Computed values

At the PET-OMat-S+D3(BJ) (machine-learned potential) level, tetragonal Al2GaN3 in I-4m2, #119 shows a volume of 10.8 Å³/atom.

According to HISS, rhombohedral PbIn2BaO6 in R-3, #148 has a bulk modulus of 95 GPa.

At the optB88-vdW level, tetragonal Al3NiPtRu in P4mm, #99 shows a calculated band gap of 0.00 eV.

At the DFT (r2SCAN) level, monoclinic MoSrF6 in C2/m, #12 (remark: doubtful: it relaxed to a cell whose proportions differ from the given one's by over 8%; without LO-TO splitting) shows a top optical phonon of 625 cm-1.

According to DFT (LDA), Ba2HFI2 in P-4m2 has a mean electronic relative permittivity of 4.223, a long-wavelength refractive index (mean over directions) of 2.055 and a birefringence (extraordinary less ordinary index) of -0.007.

At the DFT (r2SCAN) level, orthorhombic In2Ir2B in Immm, #71 (at 1.5 gigapascals) shows a lattice constant a of 3.306 Å, a lattice constant b of 5.584 Å, a lattice constant c of 8.560 Å, a density of 13.13 g/cm³, a mean distance to the nearest neighbour of 2.398 Å and a shortest distance from Ir to its first shell of neighbours of 2.118 Å.

At the DFT (r2SCAN) level, trigonal Al2Ga2PSb3 in P3m1, #156 (remark: doubtful) shows a lattice thermal conductivity along the c axis at 300 K of 13.99 W/(m K).

At the hybrid DFT (HSE06) level, monoclinic PbCa2SrTeSe3 in Pm, #6 shows a calculated smallest direct gap of 2.892 eV.

According to DFT (r2SCAN), orthorhombic Al2TlIn2Sb5 in Imm2, #44 (at 6 gigapascals) has a longest distance from Sb to its first shell of neighbours of 2.774 Å and a change in volume of -9.746 %.

According to DFT-PBEsol, orthorhombic SnGeSi4 in Imm2, #44 has a shear modulus (Hill average) of 49.95 GPa, a Young's modulus (Hill average) of 123.3 GPa, a Poisson's ratio (Hill average) of 0.235, a Vickers hardness (empirical estimate) of 7.542 GPa and a longitudinal speed of sound in a polycrystal of 6.222 km/s.

According to DFT (r2SCAN), tetragonal Ga2GeTe in I-42d, #122 (remark: without LO-TO splitting) has a top optical phonon of 292 cm-1.

According to DFT (r2SCAN), orthorhombic GePtO4 in Cmmm, #65 (with the lattice vectors of SnPtO4) has a mean distance to the nearest neighbour of 2.012 Å and a mean distance from the Ge site to its 6 nearest neighbours of 2.002 Å.